Computed values

With PBEsol, we obtain for rock-salt niobium(IV) carbide (+0.75% uniaxial strain along [111]) a unit cell dimension a of 4.455 Å, a volumetric mass density of 7.882 g/cm^3, a mean nearest-neighbour distance of 2.228 Å, a minimum distance from Nb to its nearest neighbors of 2.228 Å, a largest Nb–ligand distance in the first coordination shell of 2.228 Å and a mean transverse strain ε_trans of -0.204 %. As measured, unstrained NbC (cubic, Fm-3m) has a = 4.462 Å (X-ray diffraction). As measured, unstrained NbC (fcc, Fm-3m) has a density of 7.8 g/cm³ (pyrolytic deposit). With N12, we obtain for Eu2FeH6 (Fm-3m) (+0.5% biaxial strain in the (001) plane) a lowest optical-branch frequency at the BZ center (negative for an imaginary mode) of 110.9 cm-1. With r²SCAN, we obtain for Hf₃ScTi₄Sb₄ (I4mm) a lowest optical-branch frequency at the BZ center (negative for an imaginary mode) of 65.67 cm-1. With MACE-MPA-0 (machine-learned potential), we obtain for YC₈ (P6/mmm) an average volume per atom of 10 Å3/atom. With HSE06, we obtain for BaSr₃Ni₄Si₄ (I4mm) a lowest optical-branch frequency at the BZ center (negative for an imaginary mode) of 70.62 cm-1. With PBEsol, we obtain for Rb2CdGeS4 (I-4) (on the lattice of K2CdGeS4) a calculated smallest valence-to-conduction band gap at the same k-point of 2.295 eV. With HSE06, we obtain for MoTaN (P4/nmm) a density of states within about 0.2 eV of the Fermi energy of 0.307 states/eV per atom. With PBEsol, we obtain for Ru₂GeO (R3m) (remark: without LO-TO splitting) a top zone-centre optical mode of 577 cm-1.